Mg7Au2In (space group I4/mmm), neutral Mg-on-Au antisite, 50-atom cell by HSE06 hybrid DFT → electronic density of states near the Fermi level (within about 0.4 eV) 0.336 states/eV per atom